DFT results

1. (11-20) Zn$_2$SSe surface in P3m1, 5.9-Å-thick slab: PET-OMAD-S (machine-learned potential) γ$_{surf}$ 0.41 J m⁻²